Computed values

Calculations on an O atom (bonded to C, and to Hf of the surface) of intact adsorbed HCOOH on fluorinated monoclinic HfO2(001), with 7.6 bridging F per nm² (coverage 0.95 per nm²) with r2SCAN+rVV10 (remark: one of several forms of this termination; the surface is metastable, as it has a lower form) yield an O-C bond distance of 1.25 Å, an adsorbate–surface O–Hf bond length of 2.20 Å and a vertical distance above the highest heavy atom of the adsorbate-free surface of 1.0 Å.